Simulation summary

Compound	Case	Theory	Remark	Absolute IR intensity A per cell (E ∥ surface, both directions summed) [km/mol]
Si(100)-(2×1), with one OH and one H on each dimer, and every OH on the same side of the row	band of the Si-H stretch of SiH bonded to three Si (2 modes per cell) at the reacting site before the step O-H* + MoO2Cl2 → O-MoO2Cl* + HCl, 1.2 nm² cell	DFT-PBEsol	not checked against measurements; rough, from few k-points	39